[GGA-PBEsol] antifluorite Rb2Se in Fm-3m, -0.75% biaxial strain in the (001) plane: effective mass of electrons = 0.31 m₀
[GLLB-SC] InP, -1.5% strain applied along the [001] axis: effective mass of electrons = 0.08 m₀ [expt.: unstrained InP (zincblende, F-43m): electron mass = 0.077 m_e (300 K)]
[DFT-LDA] zinc-blende BP: effective mass of electrons = 0.30 m₀ [expt.: electron mass = 0.67 m_e (zincblende, 300 K)]
[SCAN] NaNCO in R3m, P = 5 GPa: effective mass of electrons = 0.60 m₀
[PW91] B1 BaS, -1% equibiaxial strain in (001) (remark: doubtful): effective mass of electrons = 0.45 m₀
[GGA-PBE] Cu2ICl in P-4m2: effective mass of electrons = 0.19 m₀
[GGA-PBE] CaMgSi2O6 in R-3: effective mass of electrons = 0.53 m₀
[r²SCAN] anatase TiO2 in I41/amd, P = 5 GPa: effective mass of electrons = 0.59 m₀ [expt.: TiO2 (anatase, I41/amd) at ambient pressure: electron mass = 1 m_e (approximate)]
[GGA-PBEsol] Na3KO2 in Pn-3m: effective mass of electrons = 0.33 m₀
[GGA-PBE] K3Sb in P63/mmc: effective mass of electrons = 0.11 m₀
[GLLB-SC] Al3GaN4 in I-42m: effective mass of electrons = 0.30 m₀
[GGA-PBEsol] AlB2N3 in I-4m2: effective mass of electrons = 0.43 m₀
[mBJ+SOC] GaAs, sheared by +2.25% between the [110] and [001] axes: effective mass of electrons = 0.08 m₀ [expt.: unstrained GaAs (F-43m): electron mass = 0.066 m_e (band edge)]
[PBE+D3(BJ)+SOC] cubic BaSnO3 in Pm-3m, at 10 GPa: effective mass of electrons = 0.16 m₀ [expt.: BaSnO3 (cubic perovskite, Pm-3m): electron mass = 0.19 m_e (film, 1.6e+19 carriers per cm³, n-type doped)]
[rVV10] Al2GaBN4 in I-42m, +0.8% equibiaxial strain in (100): effective mass of electrons = 0.41 m₀
[r²SCAN] Cu2BaSe2 in I4/mmm, -0.5% equibiaxial strain in (001): effective mass of electrons = 0.25 m₀